Calculated properties

bare m-HfO2(-111) surface, C atom (in C4H10N; bonded to 3 H and C; one of 2 alike) of the adsorbed product of the step SiH2(NEt2)2 → SiH2(NEt2)* + NEt2*, at a coverage of 0.76/nm²
functional: HSE06 ΔSCF on r2SCAN+rVV10 geometries
remark: not checked against measurements; the product may have lower forms
core-level C 1s binding-energy shift (relative to C bonded to 3 H and C in gaseous SiH2(NEt2)2): -0.75 eV

adsorbed SiH2CH3 on the mixed Co/Si-terminated (100) surface of CoSi with an ethylcyclopentadienyl (EtCp) precoverage of 1.9 per nm², A = 1.56 nm²
functional: optB88-vdW//rev-vdW-DF2
remark: the same calculation in rev-vdW-DF2 missed its lab check on clean surfaces; the clean surface's cell may differ in width
change in adsorption energy from the clean surface (positive if weaker): -0.06 eV

amorphous In-Ga-Zn oxide (In:Ga:Zn = 2:1:3), In atom (bonded to 6 O; to 5 O without the defect; 3.81 Å from the defect) at an O vacancy with one H 3.6 Å away (charge -1; as H on metal; the missing O was bonded to 1 In, 2 Ga and 1 Zn; the metals nearest to the vacant site are Ga at 1.3 Å, In at 1.7 Å, Zn at 2.7 Å, Ga at 3.1 Å and Zn at 3.3 Å)
functional: r2SCAN
remark: not checked against measurements; a learned potential made the glass; metals trap two of the electrons, and in HSE06 such forms are almost never as stable as charge +1; without the cell's charged background, about 0.2 eV higher per unit of positive charge; with the core hole its sign may differ
initial-state In 1s binding-energy shift (relative to its element's mean in the defect-free film): 0.09 eV
initial-state In 1s binding-energy shift (relative to the same atom without the defect): -0.23 eV

polar orthorhombic (Pca21) Hf0.25Zr0.75O2 with Si on 6.25% of the cation sites, stress-free, one quasi-random Zr23Hf7Si2O64 cell, lowest unconstrained path found for polarization reversal in 32 formula units
functional: HSE06 on r2SCAN+rVV10 geometries
remark: not checked against measurements; a more distorted form of the stress-free polar phase is lower; the path passes a structure below both polar states
switching barrier: 1.3 meV per formula unit

the reaction IrCl(CO)3* → Ir(CO)3* + Cl* on Al/Ir-terminated IrAl(110) precovered with 3.9 C2H5 per nm², 1.02 nm² cell
functional: harmonic transition-state theory on rev-vdW-DF2
remark: this method missed its lab check on clean surfaces' barriers; the saddle has no imaginary mode on a rigid slab; may be too fast, as any rise to the separated fragments isn't counted
log10 of the forward rate constant in s⁻¹ (200 °C): 8.9
log10 of the forward rate constant in s⁻¹ (300 °C): 9.5
log10 of the forward rate constant in s⁻¹ (400 °C): 10.0

monoclinic ZrO2 [P21/c], Ca on Zr's site next to Ta on Zr's site, charge -2, spin 1/2, about C1 symmetry, nucleus: Zr with 7 O at 1.98 to 2.34 Å, 3.9 Å from the atom with the most spin
functional: PBEsol on HSE06 geometries
net spin on the atom (in its Voronoi cell): 0.052 electrons

surface reaction IrH(CO)4_ads → Ir(CO)4_ads + H_ads on Ir(111) with 5.8 × 10¹⁴ cm⁻² of preadsorbed CO, A = 1.03 nm²
functional: harmonic transition-state theory on rev-vdW-DF2
remark: this method missed its lab check on clean surfaces' barriers; the layer rearranges into a higher form than its reference, and a lower one may exist; an adsorbed state may be short-lived; it may split as it lands; only an estimate, as no saddle converged; may be too fast, as any rise to the separated fragments isn't counted
log10 of the forward rate constant in s⁻¹ (200 °C): 11.8
log10 of the forward rate constant in s⁻¹ (300 °C): 12.1
log10 of the forward rate constant in s⁻¹ (400 °C): 12.4

germanium (Ge), complex of a substitutional sulfur dopant and a substitutional tin dopant (S_Ge–Sn_Ge), minimum-energy configuration at every charge state
functional: HSE06
remark: it may have changed its form
change in formation energy at -2% biaxial strain in the (001) plane in the most favourable orientation (charge 0): 2 meV

hydroxylated (111) surface of bixbyite-type In2O3 with a bridging OH coverage of 3.4 nm⁻², surface O atom (bonded to 2 H and In; donating 2 H bonds to O; 0.7 Å above the adsorbate-free surface's top heavy atom) beside reacted hexafluoroacetylacetone (enol) (split into C5HF6O2 (on In) and H (on O)), at a coverage of 0.56/nm²
functional: r2SCAN ΔSCF on r2SCAN+rVV10 geometries
remark: its lab check passed, but had no case like this; other products may be lower
core-level O 1s binding energy (from the vacuum level of the adsorbate-free surface, calibrated to one measured line): 538.15 eV
core-level O 1s binding-energy shift (relative to the substrate's own line): 4.28 eV
initial-state part of the O 1s shift (relative to the substrate's own line): 2.12 eV
final-state (screening) part of the O 1s shift (relative to the substrate's own line): 2.16 eV

protonolysis reaction WCl3I3(g) + HI(g) → WCl2I4(g) + HCl(g)
functional: r2SCAN-D4 on a saddle from the learned potential OrbMol-v2
remark: not checked against measurements; DFT didn't confirm this saddle
transition-state electronic energy relative to the separated reactants (singlet path): 87.9 kJ/mol

α-GeSe [Pnma], vanadium (V, which isn't a vacancy) on Ge's site
functional: r2SCAN+rVV10
Bader charge of the V atom (defect charge 0): 1.19 e
Bader charge of the V atom (defect charge -2): 1.10 e

Al0.25Ga0.75N with Si3N4 films on its polar faces, interstitial H (charge +1; 3.9 Å into the Al0.25Ga0.75N from the interface at the metal face (0001) of Al0.25Ga0.75N; nearest its centre are H at 0.0 Å, N at 1.0 Å and Ga at 2.0 Å) in a stack
functional: PBEsol on HSE06 geometries
remark: atoms' shifts narrowly missed their lab check; one small model of the interface
initial-state N 1s binding-energy shift caused by the defect (one atom 1.0 Å from the defect's centre): 0.75 eV
initial-state Ga 2p binding-energy shift caused by the defect (one atom 2.0 Å from the defect's centre): 1.37 eV
initial-state Ga 2p binding-energy shift caused by the defect (one atom 2.2 Å from the defect's centre): 0.39 eV
initial-state Ga 2p binding-energy shift caused by the defect (one atom 2.4 Å from the defect's centre): 0.40 eV
initial-state N 1s binding-energy shift caused by the defect (one atom 2.4 Å from the defect's centre): 0.75 eV
initial-state Ga 2p binding-energy shift caused by the defect (one atom 2.6 Å from the defect's centre): 0.47 eV

a-Rh35Ti65, prepared by melt quenching, static atoms
functional: PBEsol + Kubo-Greenwood
remark: the same calculation in r2SCAN missed its lab check on glasses; a learned potential made the glass
residual resistivity: 149 μΩ cm

bare Cu(100) surface, surface Cu atom (bonded to 8 Cu, and to Cl of the adsorbate; level with the adsorbate-free surface's top heavy atom; one of 4 alike) beside the adsorbed product of the step SiH2Cl2 → SiH2Cl* + Cl*, at a coverage of 0.99/nm²
functional: RPBE ΔSCF on r2SCAN+rVV10 geometries
remark: its lab check passed, but had no case like this; the product may have lower forms
core-level Cu 2p3/2 binding energy (from the Fermi level, calibrated to one measured line): 932.52 eV
core-level Cu 2p3/2 binding-energy shift (relative to the substrate's own line): -0.29 eV

the reaction HfBr4(g) + 1/2 Si2Cl6(g) + 7/2 H2(g) → HfSi(s) + 4 HBr(g) + 3 HCl(g)
functional: optB88-vdW//rev-vdW-DF2
remark: this method missed its lab check, putting depositions too far uphill
electronic reaction energy: 6.62 eV
reaction free energy with each gas at 1 bar (200 °C): 5.18 eV
reaction free energy with each gas at 1 bar (300 °C): 4.89 eV
reaction free energy with each gas at 1 bar (400 °C): 4.61 eV

gaseous CrCp2, name: bis(cyclopentadienyl)chromium
functional: G0W0@ωB97X-D3(BJ)//ωB97X-D3(BJ)
remark: not checked against measurements
binding energy of occupied level 13 (counted from the highest, with levels of like energy grouped): 17.8 eV
binding energy of occupied level 14 (counted from the highest, with levels of like energy grouped): 22.4 eV
binding energy of occupied level 15 (counted from the highest, with levels of like energy grouped): 26.8 eV